First-principles data

r²SCAN gives the Y-Ni-Ir-Ga compound Y2NiIr3Ga4 [P-4m2, no. 115] an optical reflectivity R at 450 nm of 54 %, an optical reflectivity R at 550 nm of 55 %, an optical reflectivity R at 633 nm of 55 % and an optical reflectivity R at 650 nm of 56 %. r²SCAN predicts that WC-type chromium monocarbide [P-6m2, no. 187] has an optical reflectivity R at 450 nm of 58 %, an optical reflectivity R at 550 nm of 59 %, an optical reflectivity R at 633 nm of 59 % and an optical reflectivity R at 650 nm of 58 %. r²SCAN gives ScHf5P6 (scandium hafnium phosphide) [C2/m, no. 12] an optical reflectivity R at 450 nm of 35 %, an optical reflectivity R at 550 nm of 36 %, an optical reflectivity R at 633 nm of 36 % and an optical reflectivity R at 650 nm of 37 %. r²SCAN predicts that the Rb-Mg-Tl compound Rb2Mg5Tl3 [I4/mmm, no. 139] has an optical reflectivity R at 450 nm of 63 %, an optical reflectivity R at 550 nm of 62 %, an optical reflectivity R at 633 nm of 61 % and an optical reflectivity R at 650 nm of 62 %. r²SCAN predicts that SrPb3 [Pm-3m] has an optical reflectivity R at 450 nm of 80 %, an optical reflectivity R at 550 nm of 81 %, an optical reflectivity R at 633 nm of 84 % and an optical reflectivity R at 650 nm of 84 %. r²SCAN gives the La-Au-Zn compound La3AuZn3 [Imm2, no. 44] an optical reflectivity R at 450 nm of 55 %, an optical reflectivity R at 550 nm of 65 %, an optical reflectivity R at 633 nm of 66 % and an optical reflectivity R at 650 nm of 67 %. r²SCAN predicts that the Pd-Cu-Zn-Ga compound PdCuZnGa [F-43m, no. 216] has an optical reflectivity R at 450 nm of 41 %, an optical reflectivity R at 550 nm of 33 %, an optical reflectivity R at 633 nm of 91 % and an optical reflectivity R at 650 nm of 92 %. r²SCAN gives the Zn-Al compound Zn13Al3 [Amm2, no. 38] an optical reflectivity R at 450 nm of 87 %, an optical reflectivity R at 550 nm of 87 %, an optical reflectivity R at 633 nm of 85 % and an optical reflectivity R at 650 nm of 85 %. r²SCAN gives ThMoB4 (thorium molybdenum boride) [Cmmm, no. 65] an optical reflectivity R at 450 nm of 43 %, an optical reflectivity R at 550 nm of 43 %, an optical reflectivity R at 633 nm of 46 % and an optical reflectivity R at 650 nm of 46 %. r²SCAN predicts that Ho2OsGe2 (holmium osmium germanide) [C2/m, no. 12] has an optical reflectivity R at 450 nm of 42 %, an optical reflectivity R at 550 nm of 43 %, an optical reflectivity R at 633 nm of 44 % and an optical reflectivity R at 650 nm of 45 %. r²SCAN gives the Mg-Ag-Al compound Mg8AgAl2 [Immm, no. 71] an optical reflectivity R at 450 nm of 83 %, an optical reflectivity R at 550 nm of 80 %, an optical reflectivity R at 633 nm of 79 % and an optical reflectivity R at 650 nm of 79 %. r²SCAN gives ordered Cu2Sn0.5Ge0.5 [Cmcm, no. 63] an optical reflectivity R at 450 nm of 62 %, an optical reflectivity R at 550 nm of 69 %, an optical reflectivity R at 633 nm of 75 % and an optical reflectivity R at 650 nm of 76 %.